Task: estimate the CAM-B3LYP result for Ga3Al2BAs6 in P3m1.
Answer: volume per atom 21.3 Å³/atom

Task: estimate the PET-OMat-S (machine-learned potential) result for ordered Zr0.5Ti1.5N in Imma, No. 74.
Answer: min. optical phonon freq. at Γ (imag. as negative) -146.5 1/cm

Q: What does SevenNet-l3i5 (machine-learned potential) give for Ti3Au2 in I4/mmm (remark: doubtful: it relaxed to a cell whose proportions differ from the given one's by over 8%; without LO-TO splitting)?
A: The highest Γ-point phonon frequency is 229 1/cm.

Q: What does HSE06 give for CoSrSi6 in P4/mmm, No. 123 (in the unit cell of SrCoAl6)?
A: The calculated VBM–CBM gap is 0.00 eV.

Task: estimate the PBEsol result for PbFe3Ge2 in P-6m2, No. 187.
Answer: E_f 0.08 eV per atom

Q: What does r2SCAN give for PtYSb in F-43m, No. 216 (ε_[111] = -0.75%, uniaxial)?
A: The unit-cell parameter a is 6.578 Å, the mass per unit volume is 9.470 g/cm3, the average nearest-neighbor distance is 2.833 Å, the min. Y–1NN distance is 2.840 Å, the d_max from Y to its first coordination shell is 2.851 Å and the average transverse strain is 0.217 %.
As measured, unstrained PtYSb (MgAgAs type, F-43m) has a = 6.538 Å.

Task: estimate the rVV10 result for PN2Br5 in P1, No. 1 (remark: without LO-TO splitting).
Answer: highest Γ-point phonon frequency 2284 1/cm

Task: estimate the HSE06 result for Ga4Al2InP4Sb3 in Cm, No. 8.
Answer: E_f -0.37 eV per atom

Task: estimate the PBEsol result for Cu8Co in I4/mmm, No. 139.
Answer: transverse sound velocity v_t of the polycrystalline aggregate 2.600 km s⁻¹ and Debye temperature (elastic) 388.2 K

Task: estimate the rev-vdW-DF2 result for AlBN2 in Pc, No. 7 (ε_[001] = +0.5%, uniaxial).
Answer: volume per atom 9.1 Å³/atom

Q: What does r2SCAN give for ordered Na0.5Rb0.5Au in P4/mmm, No. 123?
A: The density of states N(E) averaged over approximately E_F ± 0.2 eV is 0.096 states/eV per atom.

Task: estimate the PBEsol result for AlCuRu in P4/nmm, No. 129.
Answer: K_0 194 GPa